HISS predicts that Nb on Ge's site in diamond-cubic Ge (Fd-3m) (net spin 1 μB at charge 0 and 2 μB at charge -1) has a total mass-weighted distortion ΔQ (0/-1) of 1.02 amu^½ Å and a peak atomic displacement for the 0/-1 charge-state pair of 0.03 Å.
HSE06 gives a near-interface As dangling bond backed by Al, Ga and In (one each) in an Al2O3 on As-terminated In0.5Ga0.5As(001) stack (0.8 Å deep in In0.5Ga0.5As, measured from interface 2, its As-terminated (001) bottom face adjoining Al2O3) (remark: one site in one model; the defect moves or rebonds away from this site; this method failed its lab check on Si and SiC; includes rebonding) a mass-weighted distortion ΔQ (+1/-1) of 16.8 amu^½ Å.
r2SCAN gives aluminum on a lattice site in cubic C (Fd-3m) (N↑ − N↓ equivalent to 1 μB at q = 0 and 0 μB at q = -1) a total mass-weighted distortion ΔQ (0/-1) of 0.23 amu^½ Å and a peak atomic displacement for the 0/-1 charge-state pair of 0.02 Å.
HSE06 gives a Ga vacancy near the interface of Al2O3 on GaN(0001) (3.4 Å deep in GaN from interface 1, the Ga-polar (0001) face of GaN in contact with Al2O3, 4-fold N coordinated) (remark: one site in one model; the defect moves or rebonds away from this site; includes a wider rearrangement of the stack; not converged with the cell's size; this method missed its lab check; includes rebonding) a mass-weighted distortion ΔQ (+2/-3) of 19.0 amu^½ Å.
HSE06 gives a vacancy on the arsenic sublattice in cubic GaAs (N↑ − N↓ equivalent to 0 μB at q = +1 and 1 μB at q = 0) (remark: one charge is never the lowest (negative U)) a total mass-weighted distortion ΔQ (+1/0) of 5.50 amu^½ Å and a peak atomic displacement for the +1/0 charge-state pair of 0.60 Å.
HISS gives gallium-site aluminum adjacent to a vacancy on the oxygen sublattice in monoclinic InGaZnO4 (P2/m) (ordered cation arrangement, at the O site with 1 Ga and 3 In nearest neighbours, mean distance 2.15 Å, net magnetization 1 μB in charge state +1 and 0 μB in charge state 0, metastable structure in charge state 0) (remark: one charge is never the lowest (negative U); the pair isn't bound at some charges) a total mass-weighted distortion ΔQ (+1/0) of 4.00 amu^½ Å and a peak atomic displacement for the +1/0 charge-state pair of 0.23 Å.
r2SCAN predicts that gallium-site calcium in wurtzite GaN (P63mc) (N↑ − N↓ equivalent to 1 μB at q = 0 and 0 μB at q = -1) has a total mass-weighted distortion ΔQ (0/-1) of 0.81 amu^½ Å and a peak atomic displacement for the 0/-1 charge-state pair of 0.06 Å.
HISS predicts that nitrogen-site germanium in 2H-AlN (N↑ − N↓ equivalent to 1 μB at q = 0 and 0 μB at q = -1) has a total mass-weighted distortion ΔQ (0/-1) of 1.53 amu^½ Å and a peak atomic displacement for the 0/-1 charge-state pair of 0.12 Å.
HISS predicts that hafnium-site cobalt in monoclinic HfZrO4 (Pc) (total spin moment of 4 μB in the +1 charge state and 5 μB in the 0 charge state, with a metastable structure in the +1 charge state) (remark: the same atoms are lower as another defect; may be a broken-symmetry spin state) has a total mass-weighted distortion ΔQ (+1/0) of 3.39 amu^½ Å and a peak atomic displacement for the +1/0 charge-state pair of 0.17 Å.
DD-r2SCAN gives hafnium-site tin in baddeleyite-type HfO2 (N↑ − N↓ equivalent to 1 μB at q = -1 and 0 μB at q = -2) (remark: one charge is never the lowest (negative U)) a total mass-weighted distortion ΔQ (-1/-2) of 2.09 amu^½ Å and a peak atomic displacement for the -1/-2 charge-state pair of 0.19 Å.
DD-r2SCAN gives a vacancy on the oxygen sublattice in monoclinic ZrO2 (P21/c) (O site with Zr coordination number 4 and average bond distance 2.21 Å, supercell moment 0 μB for charge 0, 1 μB for charge -1) a total mass-weighted distortion ΔQ (0/-1) of 1.64 amu^½ Å and a peak atomic displacement for the 0/-1 charge-state pair of 0.11 Å.
HSE06 predicts that near-interface oxygen vacancy in a-ZrO2/a-SiO2 (site with 1 Si and 1 Zr neighbors in amorphous ZrO2, 0.3 Å away from interface 1) (remark: one site in one model; a lower structure may be missing; this method missed its lab check; includes rebonding) has a mass-weighted distortion ΔQ (+2/0) of 13.4 amu^½ Å.